Formula & Symmetry & Functional & Remark & Heat of formation [eV atom⁻¹] \\
\hline
AlAsIn3P3 & Amm2 & PET-OMat-S (machine-learned potential) & - & -0.3 \\
CrPt4Zn & P4/mmm & PBEsol & not the ground state & -0.3 \\